First-principles data

compound	space group	case	method	remark	result
Na2HgSiTe4	I-42m, no. 121	-	r²SCAN+rVV10	-	density 5.56 g cm⁻³; decomposition energy (negative if stable) 28 meV/atom; cohesive energy Ec 2.73 eV/atom
TiAu2	I4/mmm	no spin	r2SCAN	-	incompressibility 169 GPa
BaMg2(PO4)2	P-3, no. 147	-	r²SCAN0	-	calculated minimum direct band gap 7.73 eV; density 3.18 g cm⁻³; decomposition energy (negative if stable) 25 meV/atom
Ca7LaF16 (110) surface	Fm-3m, no. 225	-	r2SCAN	may be polar	specific surface energy 0.53 J/m²